Simulation summary

Formula  Symmetry  Case  Functional  Remark  Theoretical band-gap energy [eV]  measured
ordered GeSe₀.₅Te₀.₅  R3m  -  HSE06  -  0.77  -
HfZrBi  Pnma  -  r2SCAN  -  0.00  -
As1 Cl1 S1  P3m1  -  rVV10  -  1.35  -
Mn2 Sb1 Ti1  Fm-3m  (110) facet, 6.4 Å thick film  PBEsol  doubtful  0.00  -
Hf2SiGeO8  I-4m2  -  revTPSS  -  4.95  -
Ca5 Pb3  P6₃/mcm  (10-11) facet, 7.8 Å thick film  PBEsol  -  0.00  -
vacancy-ordered double perovskite Rb₂PdBr₆  -  (110) facet, 14.6 Å thick film  r2SCAN  -  0.79  -
Ba3 Lu2 O5 Te1  P4/mmm  -  BEEF-vdW  -  2.23  -
ordered Ta₀.₅Nb₀.₅Co  P2₁/m  (010) facet, 5.9 Å thick film  LDA  -  0.00  -
Au1 Ni2 Sn4  R-3m  (11-20) facet, 10.5 Å thick film  PBEsol  -  0.00  -
WMo2Co2  I4mm  (110) surface, 10.9 Å film  PBEsol+DMFT  -  0.00  -
Cu1 Lu3 Mg1 Rh3 Zn1  Pm  -  r2SCAN  -  0.00  -
La2AlSi  Amm2  (010) surface, 4.5 Å film  HSE06  -  0.00  -
Ba1 O8 Sr2 V2  R3m  -  MS0  -  4.30  -
Cu1 Mg5  P-62m  (10-10) facet, 4.6 Å thick film  r2SCAN  -  0.00  -
Hg2 In1 Li1 S4  Pmn2₁  -  AK13  -  2.08  -
Ga3 Rh1 Sc4  P4/mmm  -  HSE06  -  0.00  -
As1 Nb1 Se5  P2₁/m  free-standing 2D crystal, 1L  rVV10  -  0.00  -
Ag1 Al2 Mn1  P4/mmm  -  MS-B86bl  -  0.00  -
Ba1 Ge3 Pd1  I4mm  -  TM  -  0.00  -
Mg2NiCu  Fm-3m  -  HSE12s  -  0.00  -
alpha-SnO  -  -  HSE06+D3(BJ)  doubtful: the result may owe much to the strain of another method's geometry  0.29  band gap = 0.7 eV (indirect, approximate)
CrBr2  P42/mnm  (001) surface, 7.5 Å film  vdW-DF-cx  -  0.23  -
Mn8FeNi3As4  P-43m  -  PBEsol+DMFT  -  0.00  -